Simulation summary

Compound  Space group  System  Theory  Remark  Result
AgSb<sub>2</sub>F<sub>12</sub> (100) surface  P-1, triclinic  top layer F, then 2 F, from the bulk band edges  r2SCAN+rVV10  -  ionization potential (IP) 10.1 eV
RuAsSe  P2<sub>1</sub>, monoclinic  point defect N<sub>Se</sub>, 2a (0.16, 0.37, 0.57)  r2SCAN with HSE06 band edges  further charges may be stable  N<sub>unpaired</sub> (q = +1) 0.00; N<sub>unpaired</sub> (q = 0) 1; N<sub>unpaired</sub> (q = -1) 0.00
alpha-quartz SiO<sub>2</sub>  P3<sub>2</sub>21, trigonal  Zr<sub>Si</sub>–Cu<sub>i</sub> pair  HSE06 hybrid DFT  the host may rearrange around Zr_Si–Cu_i(-1)  total magnetisation (charge state -1) 0 Bohr magnetons
ordered CuIn<sub>0.5</sub>Al<sub>0.5</sub>S<sub>2</sub> (001) surface  I-42m, tetragonal  top layer half a layer of Cu, then 2 S  r2SCAN meta-GGA  -  direction-averaged surface stress (tensile positive) -0.1 N/m